1. a-SiO₂ with a surface OH coverage of 4.1 per nm², phenol adsorbed, 1.45 nm² periodic slab, gas held at 10 Pa: transition-state theory on HSE06-D3(BJ)//r2SCAN+rVV10 (remark: not checked against measurements; one patch of a glass that a learned potential made; the reference surface relaxed to a lower form; the slab has a lower form) log10 of the fractional coverage of physisorbed or chemisorbed intact molecules in equilibrium with the gas at 250 °C, not counting reactions -2.9